First-principles data

## Pd₂Ti (space group I4/mmm), point defect Cd_Ti, 11.1% Cd-doped
DFT-PBEsol results
electronic density of states near the Fermi level (within about 0.4 eV): 0.629 states/eV per atom

## (001) MnMgF₄ surface (space group C2/c), film thickness 7.3 Å
DFT-HSE06 results
maximum local spin moment: 4.358 μB

## Ba2MoWO6 (space group Fm-3m)
DFT-r2SCAN results
remark: doubtful
electron spin polarization in an energy window around E_F: -58.33 %
mixing enthalpy with respect to Pm3̄m BaMoO₃ and Pm3̄m BaWO₃: -59.76 meV atom⁻¹

## Ti₄Zr (space group I4/m)
DFT-HSE06 results
remark: doubtful: it includes the strain energy of another functional's geometry
E_form: 0.12 eV atom⁻¹

## rock salt InN, point defect Ga_In, on 1 of 16 sublattice sites
DFT-r2SCAN results
lattice parameter along the a axis: 4.632 Å
mean dopant-site bond length (CN = 6): 2.224 Å
volumetric strain based on volume per atom: -1.485 %

## (010) InSrClBr₂ surface (space group P2₁/m), film thickness 9.4 Å
DFT-HSE06 results
surface energy γ: 0.16 J m-2

## Sc₃BC₃ (space group P4/mmm), point defect V_Sc⁰ (6-fold site), pure-element reservoirs, 28-atom supercell
DFT-HSE06 results
remark: doubtful: it includes the strain energy of another functional's geometry
E_form: 8.07 eV

## Sb₃O₄Cl (space group P2/c), point defect V_Sb⁰ (3-fold site), simulation box of 32 atoms
DFT-r2SCAN results
calculated largest E_g near the Fermi energy: 1.577 eV
calculated highest occupied to lowest unoccupied eigenvalue gap: 0.608 eV

## (100) Rh₂Si surface (space group Pnma), film thickness 5.4 Å
DFT-PBEsol results
electronic density of states near the Fermi level (within about 0.2 eV): 0.820 states/eV per atom

## ZrTa3Ga2 (space group Fmm2), (110) surface, 8.9 Å film
AM05 results
electronic density of states near the Fermi level (within about 0.2 eV): 0.808 states/eV per atom

## AlB₂NSb₂ (space group Cm)
DFT-PBEsol results
remark: doubtful: the average over energy may be far from the value at the Fermi level itself, and can even change the other way
electronic density of states near the Fermi level (within about 0.4 eV): 0.111 states/eV per atom

## V4Ni2P3, (010) film, about 10 Å thick ({10-10} on the underlying hexagonal axes)
DFT-HSE06 results
vacuum work function: 4.08 eV

## Bi₃GaAg₃S₈ (space group R3̄m), point defect Gaᵢ⁰, simulation box of 30 atoms
DFT-PBEsol results
electronic density of states near the Fermi level (within about 0.4 eV): 0.110 states/eV per atom

## Ni3Sn2Sb (space group Cmcm), (110) surface, 17.7 Å film
DFT-PBEsol results
surface energy γ: 1.39 J m-2

## Al₇GaAs₈ (space group Amm2), point defect Cd_Al (site 4 of 4), on 1 of 21 sublattice sites
DFT-PBEsol results
calculated largest E_g near the Fermi energy: 1.243 eV
calculated highest occupied to lowest unoccupied eigenvalue gap: 0.000 eV

## ScAu (space group Pm-3m), (110) surface, 4.7 Å film
DFT-HSE06 results
calculated E_gap: 0.00 eV
lab value: bulk ScAu (CsCl type, Pm-3m): band gap 0 eV (a metal, no gap)

## Pt₃NiCaO₈ (space group R3̄m)
r²SCANh results
calculated largest E_g near the Fermi energy: 3.167 eV
calculated highest occupied to lowest unoccupied eigenvalue gap: 3.167 eV
maximum local spin moment: 1.748 μB

## MoW₃TaN₅ (space group P3m1)
DFT-r2SCAN results
lattice parameter along the a axis: 2.874 Å
c-axis length: 14.39 Å

## Zr2CoGe (space group P21/m), (001) surface, 13.7 Å film
DFT-r2SCAN results
vacuum work function: 2.85 eV

## ThS₂ (space group Fm3̄m), point defect V_S⁰, sulfur-rich, 48 atoms/cell
MACE-MPA-0+D3(BJ) (machine-learned potential) results
E_form: 3.08 eV

## InHf₂Ba₃O₉ (space group P3̄m1), point defect Ca_Ba (site 1 of 2), on 1 of 6 sublattice sites
r²SCAN+D3(BJ)-ATM results
electronic density of states near the Fermi level (within about 0.4 eV): 0.765 states/eV per atom

## (010) SnPbSSe surface (space group Cm), film thickness 6.3 Å
vdW-DF2 results
remark: doubtful: it includes the strain energy of another functional's geometry
surface energy γ: 0.44 J m-2

## Hf₂Si (space group I4/mcm), point defect Nb_Hf, 6.25% Nb-doped
DFT-HSE06 results
electronic density of states near the Fermi level (within about 0.4 eV): 0.297 states/eV per atom

## (001) PbO₂ surface (space group Pnnm), film thickness 8.5 Å
SCAN+rVV10 results
remark: doubtful: it includes the strain energy of another functional's geometry
surface energy γ: 1.50 J m-2

## Rb₃KGe₂I₈ (space group Amm2)
DFT-r2SCAN results
average electron effective mass: 0.15 m_0

## (101̄0) IrSc₆As₂ surface (space group P6̄2m), film thickness 19.0 Å
DFT (LDA) results
electronic density of states near the Fermi level (within about 0.2 eV): 1.202 states/eV per atom

## KCsO₈Br₂ (space group R3̄m)
DFT-r2SCAN results
G_H: 6.27 GPa
Young's modulus E in the Hill approximation: 16.69 GPa
C11: 24.95 GPa
C12: 10.99 GPa
C13: 13.55 GPa
C33: 21.99 GPa

## Ti4CrC2N3 (space group R3m)
PBEsol+DMFT results
largest persistent d-electron local moment in the paramagnet: 2.252 μB
largest instantaneous d-shell magnetic moment: 2.663 μB

## CuSc₄C₂Sb (space group P6̄m2), point defect As_Sb, on 1 of 4 sublattice sites
optPBE-vdW results
remark: doubtful: it includes the strain energy of another functional's geometry
substitutional energy: -0.11 eV

## (101) Ni₄LaSi₂ surface (space group I4/mcm), film thickness 10.3 Å
DFT-PBEsol results
electronic density of states near the Fermi level (within about 0.2 eV): 0.707 states/eV per atom

## Al₃GaIn₄N₈ (space group Pm), point defect V_In⁰ (site 4 of 4), simulation box of 32 atoms
DFT-PBEsol results
net spin magnetic moment per cell: 3 μB
maximum local spin moment: 0.555 μB

## Ruddlesden-Popper Ni₂K₃F₇, point defect Se_F (site 3 of 3), on 1 of 14 sublattice sites
DFT-r2SCAN results
remark: not the ground state
c-axis length: 21.25 Å
mean dopant-site bond length (CN = 2): 2.276 Å
volumetric strain based on volume per atom: 8.585 %